Calculated properties

r²SCAN+rVV10 run on MoTaSe2S2 [Cm, No. 8], sheet, 2 ML finished: electronic density of states near the Fermi level (within about 0.2 eV) = 0.475 states/eV per atom
DFT-r2SCAN run on CuZr2 [I4/mmm], (001) surface, 5.5 Å film finished: electronic density of states near the Fermi level (within about 0.2 eV) = 1.904 states/eV per atom
DFT-PBE run on Mo2W [Fmmm, No. 69], (001) slab, 20.0 Å thin film finished: electronic density of states near the Fermi level (within about 0.2 eV) = 0.715 states/eV per atom
DFT-PBEsol run on BiPb, (001) film, roughly 13 Å in thickness, outermost Pb sites occupied by Sn (remark: doubtful) finished: electronic density of states near the Fermi level (within about 0.2 eV) = 0.619 states/eV per atom
DFT-PBEsol run on HfZrNbN3 [Imm2], (010) surface, 6.7 Å film (remark: doubtful) finished: electronic density of states near the Fermi level (within about 0.2 eV) = 0.340 states/eV per atom
optB88-vdW run on Al2RhCo [P4/mmm, No. 123], (110) slab, 8.3 Å thin film finished: electronic density of states near the Fermi level (within about 0.2 eV) = 0.558 states/eV per atom, DOS spin polarization near E_F = -10.29 %, max. atomic spin moment m_s = 0.249 μ_B
AM05 run on bcc Cr, (111) slab, 5.7 Å thin film (remark: doubtful) finished: electronic density of states near the Fermi level (within about 0.2 eV) = 1.117 states/eV per atom
r²SCAN+SOC run on AuNa2 [I4/mcm, No. 140], (101) slab, 10.9 Å thin film finished: electronic density of states near the Fermi level (within about 0.2 eV) = 0.303 states/eV per atom
revPBE+D3(BJ) run on InAu [P4/mmm, No. 123], (110) slab, 10.4 Å thin film (remark: doubtful) finished: electronic density of states near the Fermi level (within about 0.2 eV) = 0.289 states/eV per atom
DFT (LDA) run on body-centered cubic W, (110) slab, 11.3 Å thin film finished: electronic density of states near the Fermi level (within about 0.2 eV) = 0.736 states/eV per atom
DFT (LDA) run on NbOSe [P63mc, No. 186], sheet, 1-layer slab finished: electronic density of states near the Fermi level (within about 0.2 eV) = 1.181 states/eV per atom
DFT-PBEsol run on hcp Pb [P63/mmc], (0001) surface, 14.6 Å film finished: electronic density of states near the Fermi level (within about 0.2 eV) = 0.658 states/eV per atom
DFT-PBEsol run on ordered Zr0.5Ti0.5N [P4/mmm, No. 123], (110) slab, 6.7 Å thin film finished: electronic density of states near the Fermi level (within about 0.2 eV) = 0.413 states/eV per atom
DFT (LDA) run on FeB-type TiSi [Pnma, No. 62] finished: electronic density of states near the Fermi level (within about 0.2 eV) = 0.320 states/eV per atom
DFT (LDA) run on Al2CuNi [Imm2, No. 44], (100) slab, 8.2 Å thin film (remark: doubtful) finished: electronic density of states near the Fermi level (within about 0.2 eV) = 0.398 states/eV per atom
DFT-PBEsol run on cubic ZrC finished: electronic density of states near the Fermi level (within about 0.2 eV) = 0.157 states/eV per atom, ⟨v_F⟩ = 5.570 10⁵ m/s
DFT-PBEsol run on NaCl-type LaSb finished: electronic density of states near the Fermi level (within about 0.2 eV) = 0.156 states/eV per atom, ⟨v_F⟩ = 5.184 10⁵ m/s
AM05 run on FeV [Pm-3m, No. 221], (110) slab, 8.0 Å thin film finished: electronic density of states near the Fermi level (within about 0.2 eV) = 1.025 states/eV per atom, DOS spin polarization near E_F = 21.96 %, max. atomic spin moment m_s = 0.352 μ_B
PW91 run on VNbN2 [P-6m2, No. 187], (11-20) slab, 8.6 Å thin film finished: electronic density of states near the Fermi level (within about 0.2 eV) = 0.657 states/eV per atom
DFT-r2SCAN run on TiW2Ta2C5 [I4/mmm, No. 139] finished: electronic density of states near the Fermi level (within about 0.2 eV) = 0.354 states/eV per atom
r²SCAN+D4 run on Cu4Zn [I4/m], (110) surface, 12.3 Å film finished: electronic density of states near the Fermi level (within about 0.2 eV) = 0.304 states/eV per atom
DFT-PBE run on CrB-type CaSi finished: electronic density of states near the Fermi level (within about 0.2 eV) = 0.450 states/eV per atom
DFT-PBE run on BaAu2PbO4 [C2/m] (remark: doubtful) finished: electronic density of states near the Fermi level (within about 0.2 eV) = 0.185 states/eV per atom
DFT-r2SCAN run on Pd2Si [P-62m, No. 189], (10-10) slab, 11.1 Å thin film finished: electronic density of states near the Fermi level (within about 0.2 eV) = 0.237 states/eV per atom
LDA (VWN) run on EuGe2-type CaSi2, (11-20) slab, 11.6 Å thin film finished: electronic density of states near the Fermi level (within about 0.2 eV) = 0.225 states/eV per atom
DFT-r2SCAN run on NbTiO4 [Pnc2, No. 30], (010) slab, 4.7 Å thin film finished: electronic density of states near the Fermi level (within about 0.2 eV) = 0.293 states/eV per atom, DOS spin polarization near E_F = 80.57 %, max. atomic spin moment m_s = 0.572 μ_B
DFT-PBE run on face-centered cubic Co, (111) slab, 12.2 Å thin film finished: electronic density of states near the Fermi level (within about 0.2 eV) = 0.970 states/eV per atom, DOS spin polarization near E_F = -68.58 %, max. atomic spin moment m_s = 1.780 μ_B
DFT-PBEsol run on ScCu2N2I [P-6m2] finished: electronic density of states near the Fermi level (within about 0.2 eV) = 0.772 states/eV per atom, G_VRH = 43.97 GPa, Hill Young's modulus E_H = 116.5 GPa, elastic modulus C11 = 196.2 GPa, elastic modulus C12 = 95.32 GPa, elastic modulus C13 = 60.22 GPa
DFT-PBEsol run on ordered W0.75Mo0.25 [Cmmm, No. 65], (010) slab, 8.9 Å thin film finished: electronic density of states near the Fermi level (within about 0.2 eV) = 0.699 states/eV per atom
WC run on Si5C [Imm2] finished: electronic density of states near the Fermi level (within about 0.2 eV) = 0.076 states/eV per atom
DFT (LDA) run on B2 CoAl [Pm-3m], (110) surface, 3.9 Å film finished: electronic density of states near the Fermi level (within about 0.2 eV) = 1.438 states/eV per atom
DFT (LDA) run on rock-salt TiN, (110) slab, 6.0 Å thin film finished: electronic density of states near the Fermi level (within about 0.2 eV) = 0.556 states/eV per atom